Calculated properties

bare Pt(111), one impact of a neutral 4 eV Xe atom, incident at 45° from the normal, on a line that passes 0.97 Å from Pt at the top and 1.34 Å from Pt at the top, slab at 0 K | r2SCAN molecular dynamics (remark: one trajectory, not a mean) | greatest depth of the Xe (below the host's highest atom, negative above it) -1.98 Å | closest approach of the projectile to any Pt atom 2.40 Å | greatest recoil energy of any of the slab's Pt atoms 0.33 eV